DFT results

1. PtAu3Pd3Al (space group C2/c, monoclinic): PBEsol mean Au-site bond distance (CN = 12) 2.791 Å
2. TaAu6Ni2 (space group C2/m, monoclinic): r²SCAN mean Au-site bond distance (CN = 12) 2.851 Å